Computed values

DFT (LDA) gives Ba2ZnN2 (I4/mmm) (-1% biaxial strain in the (100) plane) an energy relative to the unstrained cell of 1.718 meV/atom and a mean in-plane stress, positive in tension of -1.297 GPa. DFT-PBEsol gives Hf$_{2}$ZrTiO$_{8}$ (C222, No. 21) (+3.6% (001) biaxial strain, out-of-plane dimension fixed) an energy relative to the unstrained cell of 38.91 meV/atom and a mean in-plane stress, positive in tension of 12.36 GPa. DFT-PBE predicts that MnCoPdNi (Pmm2) (-3% biaxial strain in the (001) plane, other dimensions held) (remark: doubtful) has an energy relative to the unstrained cell of 32.65 meV/atom. DFT (LDA) predicts that In2S3 (R-3m) (+1.5% biaxial strain in the (0001) plane, other dimensions held) has an energy relative to the unstrained cell of 5.082 meV/atom and a mean in-plane stress, positive in tension of 2.472 GPa. DFT-PBEsol gives Ta$_{3}$WMo$_{4}$N$_{4}$ (P4mm, No. 99) (+1.5% (001) biaxial strain, out-of-plane dimension fixed) (remark: doubtful) an energy relative to the unstrained cell of 13.02 meV/atom. MACE-MPA-0 (machine-learned potential) gives TiTaN (Cmmm, No. 65) (under +3.6% shear between [100] and [001]) an energy relative to the unstrained cell of 6.388 meV/atom and a shear stress of 4.367 GPa. PBE+D3(BJ) predicts that SiSe$_{2}$ (Ibam, No. 72) (+1.5% equibiaxial strain in (100)) has an energy relative to the unstrained cell of 1.954 meV/atom and a mean in-plane stress, positive in tension of 0.824 GPa. PET-MAD-S 1.6 (machine-learned potential) predicts that a free-standing 2D crystal of BiInSb$_{4}$Te$_{9}$ (-0.8% in-plane biaxial strain) has an energy relative to the unstrained cell of 0.895 meV/atom and a mean in-plane stress, positive in tension of -0.570 N/m. LDA+U predicts that cuprite (Cu$_{2}$O) (uniaxial strain ∥ [001]: +1.5%, transverse dimensions constant) has an energy relative to the unstrained cell of 1.321 meV/atom and a uniaxial stress, positive in tension of 2.272 GPa. PET-OMAD-S+D3(BJ) (machine-learned potential) predicts that Ga$_{5}$AlP$_{3}$As$_{3}$ (Pm, No. 6) (+3.6% equibiaxial strain in (010)) has an energy relative to the unstrained cell of 25.58 meV/atom and a mean in-plane stress, positive in tension of 5.305 GPa. Stillinger-Weber (force field) gives CdZn$_{5}$S$_{5}$Se (P3m1, No. 156) (-1.6% equibiaxial strain in (10$\bar{1}$0)) an energy relative to the unstrained cell of 4.640 meV/atom and a mean in-plane stress, positive in tension of -2.264 GPa. PET-OMAD-S (machine-learned potential) gives Pt$_{2}$Pb$_{7}$Sn (Cm, No. 8) (+1% equibiaxial strain in (001)) an energy relative to the unstrained cell of 1.231 meV/atom and a mean in-plane stress, positive in tension of 0.728 GPa.